[r2SCAN] YV₃O₆ (C2/m, #12): largest atomic magnetic moment = 1.40 μ_B, magnetisation μ0M = 0.00 T, min(E_non-FM) − EFM = -77 meV per magnetic atom
[DD-RSH-CAM with spin-orbit coupling] Zn₂AlSbSe₂ (Imm2, #44): calculated smallest vertical gap relative to the band gap Eg, both from DD-RSH-CAM = 0.00 eV
[r2SCAN] Ca₂PdO₃ (Immm, #71): G-modulus = 66 GPa, Young's modulus = 169 GPa
[HSE06] ordered CaHf₀.₅Ti₀.₅O₃ (P2₁/m, #11): calculated smallest direct gap = 4.53 eV
[r2SCAN] YTaBe₂Si₂ (P3̄m1, #164): net magnetization = 0.00 μ_B/atom
[r2SCAN] ordered Cs₀.₅Rb₀.₅BaZrNbO₆ (P4̄m2, #115): bulk modulus K = 149 GPa
[r2SCAN+rVV10] ordered Cs₀.₅K₀.₅InF₃ (Cm, #8): bulk modulus K = 35 GPa
[HSE06] Cu₁₈MnIn₉Ga₇HfO₃₆ (P3m1, #156): calculated Eg = 1.94 eV
[r2SCAN] Au₂Ti₄N₃ (P3̄m1, #164), (0001) facet: r2SCAN-calculated energy of nondissociative adsorption of H₂O = -0.26 eV
[the RPA on a vacancy (on r2SCAN's orbitals, as a correction to PBEsol)] LuBiO₂ (R3̄m, #166), neutral Vac_O: V_O formation energy (RPA-corrected) = 4.64 eV
[r2SCAN] Cr4ZrN5 (C2/m): net magnetization = 0.00 μ_B/atom
[r2SCAN] Mn40Fe15P (P1): net magnetization = 0.00 μ_B/atom
[r2SCAN+rVV10] Bi₄MgS₇ (P3̄m1, #164): heat of formation = -0.62 eV per atom
[r2SCAN] MnRhB₂ (Amm2, #38): heat of formation = -0.36 eV per atom
[r2SCAN+rVV10] Nb₂NiSeS₄ (Cmcm, #63): heat of formation = -1.00 eV per atom
[r2SCAN] La₃Ga₃Al₂HfO₁₄ (P321, #150), (101̄0) facet, against: SiC: semi-local DFT ionization potential (IP) = 6.67 eV, electron affinity Eea calculated with a semilocal XC functional = 1.74 eV
[r2SCANh] Ca7NiGa16Se16S16 (P2): density = 4.04 g/cm³, E_hull (compound itself excluded from the hull) = 56 meV/atom
[r2SCAN] K₆Nb₅V₅O₂₈ (P31m, #157): net magnetization = 0.00 μ_B/atom
[r2SCAN+rVV10] Tl₅Nb₄Se₈ (R3m, #160): V/N = 25.1 Å³/atom
[r2SCAN+rVV10] Sb(SO₄)F₃ (P2₁3, #198): bulk modulus K = 7 GPa
[r2SCAN+rVV10] germanium (Cmcm, #63): average surface energy of the equilibrium crystal shape = 1.01 J/m², percentage of total facet area from the dominant form in the equilibrium morphology = 21 %, flatness of the Wulff construction = 1.16, elongation of the Wulff polyhedron = 1.15, sphericity of the Wulff shape = 0.95, ΔEf (5 nm particle) = 0.308 eV per atom; vs measured: Ge (Fd-3m): surface energy 1.06 J/m² ({111} implied)
[r2SCAN] YPt₄B (P6/mmm, #191), (101̄2) facet: electron work function = 4.64 eV
[the study of a defect (r2SCAN, against HSE06's band edges)] ordered Mg₀.₈Zn₀.₂O (C2/m, #12), N_O: defect formation energy E_f (EF at midgap, most favorable chemical potentials) = 2.58 eV
[r2SCAN+rVV10] lithium antimonate (Pnna, #52): splitting between the lowest and next conduction bands at the conduction band minimum = 2.16 eV, minimum splitting between the top two valence bands near the VBM = 0.14 eV, hole effective mass in the lightest direction = 1.19 m0, mh* along the heaviest direction = 8.54 m0, magnitude of the exchange splitting of the valence band edge = 0.00 eV, vertical energy spacing from the valence band edge to the next band below = 0.32 eV